1. Cu (space group Fm-3m), cleavage through a sheet of P on Cu sites in the (100) plane, 3.92 P per nm² or 1 per 4 primitive cells of the plane, neutral cell, cut between atomic planes 1.79 Å apart: r²SCAN traction (at a rigid opening of 0.25 Å) 15.8 GPa, traction (at a rigid opening of 0.45 Å) 19.7 GPa, traction (at a rigid opening of 0.54 Å) 20.2 GPa, traction (at a rigid opening of 0.65 Å) 19.6 GPa, traction (at a rigid opening of 0.9 Å) 17.1 GPa, traction (at a rigid opening of 1.4 Å) 10.5 GPa